According to PBEsol+DMFT at 600 K with a fixed double counting, Fe3Ga4Ge3 [Im-3m] (double counting: fixed, bands: pbesol, kelvin: 600) has a magnetic-ion share of the DMFT DOS at the gap edge where that share is smaller (0 if gapless or if a wide band sets the gap) of 0.00 %. According to r2SCAN+U, Mg2CoO4 [P4122] (remark: the magnetic order is undecided) has a magnetic moment of 0.14 μ_B/atom. At the r2SCAN+U level, K2Mn(CO3)2(O2) [P-1, #2] shows a magnetic moment of 0.00 μ_B/atom. According to r2SCAN+D4, a (011) slab of ZrAsSe [Immm, #71] has a surface formation energy of 0.62 J m⁻².